Compound & System & Functional & Remark & C_Q(¹⁷O) [MHz] & Asymmetry η$_{Q}$ of the quadrupole coupling tensor \\
\hline
amorphous InGaZnO4 of low density (5.53 g/cm³) & O atom (of a hydroxyl; neighbours Zn at 2.01 Å (which has 4 O), Ga at 2.09 Å (5 O), In at 2.25 Å (6 O); H at 0.990 Å; 0.99 Å from the defect) at interstitial H (charge -1; as a hydroxyl; nearest metals Zn at 2.4 Å, Ga at 2.4 Å, Ga at 2.5 Å, Ga at 2.6 Å and In at 2.7 Å) & r2SCAN meta-GGA & such values missed their lab check; a learned potential made the glass; metals trap two of the electrons, and in HSE06 such forms are almost never as stable as charge +1; includes a lasting rearrangement of the glass & -3.92 & 0.35 \\